[PBEsol on HSE06 geometries] wurtzite AlN (P63mc), Cd on Al's site, charge +1, spin 1, about C1 symmetry, nucleus: Al with 4 N at 1.88 to 1.89 Å, 3.81 Å from the atom with the most spin: ²⁷Al quadrupolar coupling constant = -2.72 MHz, local spin population from Voronoi analysis = 0.006 electrons
[DD-PBE0 on HSE06 geometries] α-aluminium oxide, Cl_O–O_i pair, charge 0, spin 1/2, about C1 symmetry, nucleus: Al with 7 O at 1.87 to 2.18 Å, 1.95 Å from the atom with the most spin (remark: this charge is never the stable one): ²⁷Al quadrupolar coupling constant = 2.94 MHz, local spin population from Voronoi analysis = -0.009 electrons
[DD-PBE0 on HSE06 geometries] tetragonal rutile stannic oxide, Al_Sn–Al_Sn pair, charge 0, spin 1, about C1 symmetry, nucleus: Al with 6 O at 1.84 to 2.12 Å, part of the defect, 2.12 Å from the atom with the most spin (remark: the sign means little, as η is near 1): ²⁷Al quadrupolar coupling constant = 4.25 MHz
[DD-PBE0 on HSE06 geometries] 4H-SiC (P63mc), Al on Si's site next to Be on Si's site, 4H polytype, charge -1, spin 1, on the hexagonal site of Si and the hexagonal site of Si, about C1 symmetry, nucleus: Al with 4 C at 1.96 to 2.01 Å, part of the defect, 3.63 Å from the atom with the most spin (remark: the ground state is unsure): ²⁷Al quadrupolar coupling constant = 6.35 MHz, local spin population from Voronoi analysis = 0.032 electrons